Computed values

- ordered Zr0.75Ti0.25O2 (P-43m, #215), at 2.5 GPa: evGW@r2SCAN theoretical band gap 6.20 eV
- KNaZn3O4 (Cm, #8): hybrid DFT (HSE06) theoretical band gap 2.83 eV
- Y2TaNbSn2 (P-4m2, #115), +4.5% shear, axes [110] and [001]: hybrid DFT (HSE06) theoretical band gap 0.00 eV
- MgCd2Zn2O5 (P1), P1 order: r2SCAN-L theoretical band gap 0.62 eV
- ordered K0.25Cs0.75I (Cmmm, #65), lattice fixed to that of KTl3I4: hybrid DFT (HSE06) theoretical band gap 5.07 eV
- Fe5Al3 (Im-3m, #229): hybrid DFT (HSE06) theoretical band gap 0.00 eV
- IAtCl2 (P-1), at 1 GPa: rVV10 (remark: doubtful: the gap is so narrow that the bands may be crossed or inverted) theoretical band gap 0.12 eV
- SiO2 (P1), +2% uniaxial strain along [100]: DFT (LDA) theoretical band gap 5.66 eV [experiment: unstrained SiO2 (α-quartz, P3121): band gap = 8.9 eV]
- D019 WCo3, alternating spin-up and spin-down (0001) planes: TM theoretical band gap 0.00 eV
- perovskite SrVO3, +4.5% shear, axes [110] and [001]: DFT (r2SCAN) theoretical band gap 0.00 eV
- BaCu2O2 (I41/amd, #141), +1% strain applied along the [001] axis: DFT (PBEsol) theoretical band gap 1.36 eV
- antiperovskite Ca3SnO (Pm-3m): r2SCAN+D3(BJ) (remark: doubtful: the gap is so narrow that the bands may be crossed or inverted) theoretical band gap 0.12 eV
- Sn3Ge2Si7 (P3m1, #156), (11-20) plane strained biaxially by +1%: hybrid DFT (HSE06) theoretical band gap 0.62 eV
- PbZn4S3Se2 (R3m, #160): HLE17 theoretical band gap 1.52 eV
- Sr2CoGa2O6 (C2/m): PBEsol+SOC theoretical band gap 0.18 eV
- C4H7BrINS2 (Cc, #9), at 6 GPa: PBEsol+D3(BJ) theoretical band gap 2.24 eV
- MnPt2Pd8 (C2/m, #12), ferromagnetic order: hybrid DFT (HSE06) theoretical band gap 0.00 eV
- Cr3Au5 (Cmmm), at 2 GPa: hybrid DFT (HSE06) (remark: not the ground state) theoretical band gap 0.00 eV
- LiAgAl2Se4 (I-4), on the lattice of LiAgGa2Se4: DFT (PBEsol) theoretical band gap 1.98 eV
- Sr6AsP2At3 (C2/c): HSEsol theoretical band gap 2.19 eV
- ScHf2TaC4 (P2/m, #10): hybrid DFT (HSE06) theoretical band gap 0.00 eV
- CaSrTi2O6 (I-42m, #121), at 4 GPa: evGW@r2SCAN theoretical band gap 4.70 eV
- CdTaNO2 (P4mm, #99): HISS+SOC theoretical band gap 2.25 eV
- Ag2Fe3Ge (R-3m, #166): PBEsol+DMFT (remark: not the ground state) theoretical band gap 0.00 eV
- SrZrTi2O7 (C2, #5): B1WC theoretical band gap 5.47 eV
- W2RuPt9 (P4/mmm, #123): hybrid DFT (HSE06) theoretical band gap 0.00 eV
- Y2Cu2Se (P-6m2, #187): HSEsol theoretical band gap 0.00 eV
- Ba2TlSbO6 (Fm-3m, #225): hybrid DFT (HSE06) theoretical band gap 1.16 eV
- Sr2ScTaO6 (P4/mmm, #123): HSE03 theoretical band gap 2.36 eV
- C5H13N3O3 (P-1, #2): HSE06+D3(BJ) theoretical band gap 5.75 eV
- CS14 (R-3m, #166), at 1 GPa: HSE06+D3 theoretical band gap 3.53 eV
- CaPb2Hf3O9 (Cmmm, #65), at 4.5 GPa: GW (G₀W₀@PBE) theoretical band gap 3.50 eV